Q: What does r2SCAN meta-GGA give for PtAu$_{5}$Zn$_{2}$ (space group R-3m) (dopants far apart)?
A: The minimum Pt–Pt separation is 5.141 angstrom.

Task: estimate the r2SCAN meta-GGA result for La6Pd12PtZn4 (space group Amm2) (middle pair).
Answer: minimum Pt–Pt separation 5.412 angstrom